## subsurface interstitial O under the Ru(0001) surface, the most weakly bound atom of an adsorbed layer of 15.7 O atoms/nm² (9 per cell), with the others left on the surface, most stable site 2.15 to 4.3 Å deep
RPBE on rescaled rev-vdW-DF2 geometries results
remark: the same calculation in rev-vdW-DF2 missed its lab check on pure metals
energy with respect to surface-adsorbed O: 2.74 eV